[DFT (r2SCAN)] Cu₅Cl₇ in P-1: formation enthalpy = -0.67 eV atom⁻¹
[DFT (r2SCAN)] La₄ON₃ in Pm-3m: plasma frequency = 3.77 eV, root-mean-square Fermi velocity = 7.00 ×10⁵ m/s, λ × ρ0 = 24.5 ×10⁻¹⁶ Ω m²